Calculated properties

| crystal | symmetry | system | theory | WF [eV] |
|---|---|---|---|---|
| NbW9 | P2/m | (015) surface | r2SCAN meta-GGA | 4.77 |